Computed values

single Cd atom on free-standing ML 1H-WSe₂ with an in-plane Se divacancy, both vacancies in the top face at adjacent sites, at the energy maximum along the penetration reaction coordinate | r2SCAN+rVV10 | height above the mid-plane of the sheet -1.95 Å | Cd Bader charge 0.57 e | μ_Cd (Hirshfeld) 0.04 μ_B | total magnetisation 0.0 μ_B | minimum Cd–Se distance 2.39 Å | minimum Cd–W distance 2.89 Å
hydroxylated monoclinic HfO₂ (-111) facet with 2.3 terminal OH and 2.3 μ-OH groups per nm², Al atom (bonded to 3 N, and to O of the surface) of intact adsorbed Al(NMe2)3, 0.76 nm⁻² coverage | r2SCAN on r2SCAN+rVV10 geometries | Bader charge on Al in the ground state 2.43 e | final-state Bader charge of Al, including the core-hole charge 2.75 e | ΔN_Bader of the adsorbate (core-hole state minus ground state, overestimates charge transfer) 0.24
InGaZnO₄ quenched into the amorphous state at 3 K ps⁻¹, O atom (bonded to 2 Ga and 1 Zn at 1.81 to 2.01 Å), undefected host, quenched structure no. 6 | LAK on r2SCAN geometries (remark: such values missed their lab check; a learned potential made the glass) | C_Q(¹⁷O) 4.86 MHz
HfZrO4 in Pc, interstitial O, net spin 0 μB at charge +2 and 1 μB at charge +1, in a metastable form at charge +2 | HSE06 (remark: one charge is never the lowest (negative U); one vibration describes it poorly; from an extrapolated curve; such values missed their lab check) | mean number of phonons emitted (Huang–Rhys factor) on relaxing in charge state +2 from the charge +1 geometry 25